Calculated properties

* amorphous Ti72C18N10 (a-Ti72C18N10), rapidly cooled from the liquid state: GGA-PBEsol (remark: a learned potential made the glass) typical N–N nearest-neighbor distance 3.26 Å, typical nearest-neighbour distance from N to C 3.02 Å, typical nearest-neighbour distance from N to Ti 2.01 Å, typical C–C nearest-neighbor distance 3.08 Å, typical nearest-neighbour distance from C to Ti 2.06 Å, typical Ti–Ti nearest-neighbor distance 2.67 Å